Calculated properties

[r²SCAN, against HSE06's band edges] HfTi3O8 in P2/c, Ru dopant on a Ti site (Ru_Ti): defect's donor level, below the conduction-band bottom = 2.15 eV, defect's acceptor level, above the valence-band top = 2.75 eV, defect's deepest level, from the nearer band edge = 2.15 eV
[r²SCAN, against HSE06's band edges] CdZnSi2As4 in I-4, Sn on As's site: defect's donor level, below the conduction-band bottom = 1.40 eV, defect's acceptor level, above the valence-band top = 0.78 eV, defect's deepest level, from the nearer band edge = 0.78 eV
[r²SCAN, against HSE06's band edges] Ca3MgO4 in Cmmm, Ni interstitial (Ni_i): defect's donor level, below the conduction-band bottom = 2.46 eV, defect's deepest level, from the nearer band edge = 2.46 eV
[r²SCAN+rVV10, against HSE06's band edges] Sr4Bi2O in I4mm, Ag interstitial (Ag_i): defect's donor level, below the conduction-band bottom = 0.05 eV, defect's deepest level, from the nearer band edge = 0.05 eV